Simulation summary

## Cd3Zn2TeSe4 (Imm2)
HSE06 + SOC results
undoped electrical conductivity over relaxation time at 900 K: 0.0028 ×10¹⁸ per Ω m s

## GeIr2Se5 (P2/m)
r²SCAN + SOC results
remark: The undoped crystal's own electrons and holes change the coefficient by 10 μV/K or more up to 10¹⁸ per cm³ at 600 K and up to 10¹⁹ at 900 K, and the second set's often at heavier doping and lower temperature too. Those values, of which some even have their sign reversed, hang on the gap, and on giving electrons and holes the same relaxation time. r2SCAN usually makes a gap too narrow. HSE06 gives these bands a gap of 1.30 eV
undoped electrical conductivity over relaxation time at 600 K: 0.0041 ×10¹⁸ per Ω m s
undoped electrical conductivity over relaxation time at 900 K: 0.086 ×10¹⁸ per Ω m s

## Bi2O2S (P-3m1)
r²SCAN + SOC results
undoped electrical conductivity over relaxation time at 900 K: 0.0018 ×10¹⁸ per Ω m s

## IrAsS4 (C2/m)
r²SCAN + SOC results
remark: The undoped crystal's own electrons and holes change the coefficient by 10 μV/K or more up to 10¹⁹ per cm³ at 600 K and up to 10²⁰ at 900 K, and the second set's often at heavier doping and lower temperature too. Those values, of which some even have their sign reversed, hang on the gap, and on giving electrons and holes the same relaxation time. r2SCAN usually makes a gap too narrow. HSE06 gives these bands a gap of 0.91 eV
σ/τ in the direction of maximum conductivity at zero doping and T = 300 K: 0.0044 ×10¹⁸ per Ω m s
σ/τ in the direction of maximum conductivity at zero doping and T = 600 K: 0.43 ×10¹⁸ per Ω m s
σ/τ in the direction of maximum conductivity at zero doping and T = 900 K: 2.4 ×10¹⁸ per Ω m s
undoped electrical conductivity normalised by relaxation time τ (second principal axis, 300 K): 0.0035 ×10¹⁸ per Ω m s
undoped electrical conductivity normalised by relaxation time τ (second principal axis, 600 K): 0.34 ×10¹⁸ per Ω m s
undoped electrical conductivity normalised by relaxation time τ (second principal axis, 900 K): 1.8 ×10¹⁸ per Ω m s

## CuAlGeTe4 (I-4)
HSE06 + SOC results
undoped conductivity σ along lattice vector a divided by scattering time τ at 300 K: 1.6e-05 ×10¹⁸ per Ω m s
undoped conductivity σ along lattice vector a divided by scattering time τ at 600 K: 0.010 ×10¹⁸ per Ω m s
undoped conductivity σ along lattice vector a divided by scattering time τ at 900 K: 0.13 ×10¹⁸ per Ω m s
relaxation-time-normalized electrical conductivity of the undoped crystal parallel to the c axis at 300 K: 1.4e-05 ×10¹⁸ per Ω m s
relaxation-time-normalized electrical conductivity of the undoped crystal parallel to the c axis at 600 K: 0.011 ×10¹⁸ per Ω m s
relaxation-time-normalized electrical conductivity of the undoped crystal parallel to the c axis at 900 K: 0.14 ×10¹⁸ per Ω m s

## BiInS3 (Pnma)
r²SCAN + SOC results
undoped conductivity σ along lattice vector a divided by scattering time τ at 900 K: 0.00089 ×10¹⁸ per Ω m s
intrinsic electrical conductivity in the b direction divided by the relaxation time at 900 K: 0.0024 ×10¹⁸ per Ω m s
relaxation-time-normalized electrical conductivity of the undoped crystal parallel to the c axis at 900 K: 0.0011 ×10¹⁸ per Ω m s

## Cu2HgSiTeS3 (Cm)
r²SCAN + SOC results
remark: The undoped crystal's own electrons and holes change the coefficient by 10 μV/K or more up to 10¹⁸ per cm³ at 600 K and up to 10¹⁹ at 900 K, and the second set's often at heavier doping and lower temperature too. Those values, of which some even have their sign reversed, hang on the gap, and on giving electrons and holes the same relaxation time. r2SCAN usually makes a gap too narrow. HSE06 gives these bands a gap of 1.21 eV
undoped electrical conductivity over relaxation time at 300 K: 0.00011 ×10¹⁸ per Ω m s
undoped electrical conductivity over relaxation time at 600 K: 0.052 ×10¹⁸ per Ω m s
undoped electrical conductivity over relaxation time at 900 K: 0.53 ×10¹⁸ per Ω m s

## Ru4Al3B2 (P4/mmm)
HSE06 + SOC results
undoped conductivity σ along lattice vector a divided by scattering time τ at 300 K: 170 ×10¹⁸ per Ω m s
undoped conductivity σ along lattice vector a divided by scattering time τ at 600 K: 160 ×10¹⁸ per Ω m s
undoped conductivity σ along lattice vector a divided by scattering time τ at 900 K: 160 ×10¹⁸ per Ω m s
relaxation-time-normalized electrical conductivity of the undoped crystal parallel to the c axis at 300 K: 310 ×10¹⁸ per Ω m s
relaxation-time-normalized electrical conductivity of the undoped crystal parallel to the c axis at 600 K: 330 ×10¹⁸ per Ω m s
relaxation-time-normalized electrical conductivity of the undoped crystal parallel to the c axis at 900 K: 340 ×10¹⁸ per Ω m s

## CuInMo2O8 (C2/c)
r²SCAN + SOC results
remark: The undoped crystal's own electrons and holes change the coefficient by 10 μV/K or more up to 10¹⁹ per cm³ at 600 K and up to 10²⁰ at 900 K, and the second set's often at heavier doping and lower temperature too. Those values, of which some even have their sign reversed, hang on the gap, and on giving electrons and holes the same relaxation time. r2SCAN usually makes a gap too narrow. HSE06 gives these bands a gap of 1.18 eV
undoped electrical conductivity over relaxation time at 300 K: 0.00021 ×10¹⁸ per Ω m s
undoped electrical conductivity over relaxation time at 600 K: 0.079 ×10¹⁸ per Ω m s
undoped electrical conductivity over relaxation time at 900 K: 0.63 ×10¹⁸ per Ω m s

## Sr3Al2Ge4 (C2/m)
r²SCAN + SOC results
remark: The undoped crystal's own electrons and holes change the coefficient by 10 μV/K or more up to 10¹⁹ per cm³ at 300 K, up to 10²⁰ at 600 K and up to 10²⁰ at 900 K, and the second set's often at heavier doping and lower temperature too. Those values, of which some even have their sign reversed, hang on the overlap, and on giving electrons and holes the same relaxation time. r2SCAN can close a real gap. HSE06 gives these bands no gap
undoped σ/τ along the least conducting axis at 300 K: 2.0 ×10¹⁸ per Ω m s
undoped σ/τ along the least conducting axis at 600 K: 3.4 ×10¹⁸ per Ω m s
undoped σ/τ along the least conducting axis at 900 K: 5.3 ×10¹⁸ per Ω m s

## AgCuHgSiS4 (I-4)
r²SCAN + SOC results
remark: The undoped crystal's own electrons and holes change the coefficient by 10 μV/K or more up to 10¹⁸ per cm³ at 600 K and up to 10¹⁹ at 900 K, and the second set's often at heavier doping and lower temperature too. Those values, of which some even have their sign reversed, hang on the gap, and on giving electrons and holes the same relaxation time. r2SCAN usually makes a gap too narrow. HSE06 gives these bands a gap of 1.45 eV
undoped conductivity σ along lattice vector a divided by scattering time τ at 600 K: 0.024 ×10¹⁸ per Ω m s
undoped conductivity σ along lattice vector a divided by scattering time τ at 900 K: 0.33 ×10¹⁸ per Ω m s
relaxation-time-normalized electrical conductivity of the undoped crystal parallel to the c axis at 600 K: 0.015 ×10¹⁸ per Ω m s
relaxation-time-normalized electrical conductivity of the undoped crystal parallel to the c axis at 900 K: 0.19 ×10¹⁸ per Ω m s

## Mg2InSbN4 (Pmn21)
r²SCAN + SOC results
undoped conductivity σ along lattice vector a divided by scattering time τ at 900 K: 0.00076 ×10¹⁸ per Ω m s
intrinsic electrical conductivity in the b direction divided by the relaxation time at 900 K: 0.00064 ×10¹⁸ per Ω m s
relaxation-time-normalized electrical conductivity of the undoped crystal parallel to the c axis at 900 K: 0.00071 ×10¹⁸ per Ω m s

## Ba3CrN3 (P63/m)
HSE06 + SOC results
undoped electrical conductivity over relaxation time at 300 K: 34 ×10¹⁸ per Ω m s
undoped electrical conductivity over relaxation time at 600 K: 35 ×10¹⁸ per Ω m s
undoped electrical conductivity over relaxation time at 900 K: 36 ×10¹⁸ per Ω m s

## β-TeI (C2/m)
r²SCAN + SOC results
remark: The undoped crystal's own electrons and holes change the coefficient by 10 μV/K or more up to 10¹⁸ per cm³ at 600 K and up to 10¹⁹ at 900 K, and the second set's often at heavier doping and lower temperature too. Those values, of which some even have their sign reversed, hang on the gap, and on giving electrons and holes the same relaxation time. r2SCAN usually makes a gap too narrow. HSE06 gives these bands a gap of 1.11 eV
σ/τ in the direction of maximum conductivity at zero doping and T = 600 K: 0.015 ×10¹⁸ per Ω m s
σ/τ in the direction of maximum conductivity at zero doping and T = 900 K: 0.30 ×10¹⁸ per Ω m s
undoped electrical conductivity normalised by relaxation time τ (second principal axis, 600 K): 0.0064 ×10¹⁸ per Ω m s
undoped electrical conductivity normalised by relaxation time τ (second principal axis, 900 K): 0.12 ×10¹⁸ per Ω m s
undoped σ/τ along the least conducting axis at 600 K: 0.0019 ×10¹⁸ per Ω m s
undoped σ/τ along the least conducting axis at 900 K: 0.030 ×10¹⁸ per Ω m s

## 2H beta-GaSe
r²SCAN + SOC results
undoped conductivity σ along lattice vector a divided by scattering time τ at 900 K: 0.00077 ×10¹⁸ per Ω m s
relaxation-time-normalized electrical conductivity of the undoped crystal parallel to the c axis at 900 K: 0.0015 ×10¹⁸ per Ω m s

## Ba3CaGe2 (Ibam)
HSE06 + SOC results
undoped electrical conductivity over relaxation time at 300 K: 0.0017 ×10¹⁸ per Ω m s
undoped electrical conductivity over relaxation time at 600 K: 0.12 ×10¹⁸ per Ω m s
undoped electrical conductivity over relaxation time at 900 K: 0.63 ×10¹⁸ per Ω m s

## ZrTe5 (Cm)
HSE06 + SOC results
σ/τ in the direction of maximum conductivity at zero doping and T = 300 K: 0.0060 ×10¹⁸ per Ω m s
σ/τ in the direction of maximum conductivity at zero doping and T = 600 K: 0.44 ×10¹⁸ per Ω m s
σ/τ in the direction of maximum conductivity at zero doping and T = 900 K: 2.5 ×10¹⁸ per Ω m s
undoped electrical conductivity normalised by relaxation time τ (second principal axis, 300 K): 0.0056 ×10¹⁸ per Ω m s
undoped electrical conductivity normalised by relaxation time τ (second principal axis, 600 K): 0.39 ×10¹⁸ per Ω m s
undoped electrical conductivity normalised by relaxation time τ (second principal axis, 900 K): 2.1 ×10¹⁸ per Ω m s

## HgCd3O4 (Pmn21)
r²SCAN + SOC results
remark: The undoped crystal's own electrons and holes change the coefficient by 10 μV/K or more up to 10²⁰ per cm³ at 300 K, up to 10²⁰ at 600 K and up to 10²¹ at 900 K, and the second set's often at heavier doping and lower temperature too. Those values, of which some even have their sign reversed, hang on the gap, and on giving electrons and holes the same relaxation time. r2SCAN usually makes a gap too narrow. HSE06 gives these bands a gap of 0.56 eV
relaxation-time-normalized electrical conductivity of the undoped crystal parallel to the c axis at 300 K: 0.60 ×10¹⁸ per Ω m s
relaxation-time-normalized electrical conductivity of the undoped crystal parallel to the c axis at 600 K: 2.1 ×10¹⁸ per Ω m s
relaxation-time-normalized electrical conductivity of the undoped crystal parallel to the c axis at 900 K: 4.1 ×10¹⁸ per Ω m s

## CuTe2Br (P21/c)
r²SCAN + SOC results
remark: The undoped crystal's own electrons and holes change the coefficient by 10 μV/K or more up to 10¹⁸ per cm³ at 600 K and up to 10²⁰ at 900 K, and the second set's often at heavier doping and lower temperature too. Those values, of which some even have their sign reversed, hang on the gap, and on giving electrons and holes the same relaxation time. r2SCAN usually makes a gap too narrow. HSE06 gives these bands a gap of 1.25 eV
undoped electrical conductivity over relaxation time at 600 K: 0.011 ×10¹⁸ per Ω m s
undoped electrical conductivity over relaxation time at 900 K: 0.18 ×10¹⁸ per Ω m s

## Hf2TiNi2Pd2As4 (Pm)
HSE06 + SOC results
undoped electrical conductivity over relaxation time at 300 K: 15 ×10¹⁸ per Ω m s
undoped electrical conductivity over relaxation time at 600 K: 18 ×10¹⁸ per Ω m s
undoped electrical conductivity over relaxation time at 900 K: 22 ×10¹⁸ per Ω m s

## CuPt-ordered GaAs0.5P0.5
r²SCAN + SOC results
undoped electrical conductivity over relaxation time at 900 K: 0.0014 ×10¹⁸ per Ω m s

## ZnSnAsP (R3m)
r²SCAN + SOC results
remark: The undoped crystal's own electrons and holes change the coefficient by 10 μV/K or more up to 10¹⁹ per cm³ at 600 K and up to 10¹⁹ at 900 K, and the second set's often at heavier doping and lower temperature too. Those values, of which some even have their sign reversed, hang on the gap, and on giving electrons and holes the same relaxation time. r2SCAN usually makes a gap too narrow. HSE06 gives these bands a gap of 0.57 eV
undoped electrical conductivity over relaxation time at 300 K: 0.013 ×10¹⁸ per Ω m s
undoped electrical conductivity over relaxation time at 600 K: 0.33 ×10¹⁸ per Ω m s
undoped electrical conductivity over relaxation time at 900 K: 1.5 ×10¹⁸ per Ω m s

## RbSb2 (C2/m)
HSE06 + SOC results
σ/τ in the direction of maximum conductivity at zero doping and T = 600 K: 0.0021 ×10¹⁸ per Ω m s
σ/τ in the direction of maximum conductivity at zero doping and T = 900 K: 0.061 ×10¹⁸ per Ω m s
undoped electrical conductivity normalised by relaxation time τ (second principal axis, 600 K): 0.0017 ×10¹⁸ per Ω m s
undoped electrical conductivity normalised by relaxation time τ (second principal axis, 900 K): 0.047 ×10¹⁸ per Ω m s
undoped σ/τ along the least conducting axis at 600 K: 0.00084 ×10¹⁸ per Ω m s
undoped σ/τ along the least conducting axis at 900 K: 0.024 ×10¹⁸ per Ω m s

## Rb2PbCl6 (Fm-3m)
r²SCAN + SOC results
undoped electrical conductivity over relaxation time at 900 K: 0.0013 ×10¹⁸ per Ω m s